Computed values

TlRb₂SbO₄ (Imm2), cell parameters taken from Rb₂TlPO₄ by HSE06 => calculated band gap Eg 4.04 eV
InScY₂N₄ (Pmmm) by r2SCAN+SOC => calculated minimum direct energy gap 1.095 eV
KTiF2Cl2 (P4/mmm) by PBEsol (remark: without LO-TO splitting) => highest phonon wavenumber at q = 0 (without LO–TO splitting) 499 cm^-1
NiMn₂CoFe₂ (P4mm) by MACE-MPA-0 (machine-learned potential) => lowest zone-center optical phonon frequency (negative if imaginary) 100.3 cm^-1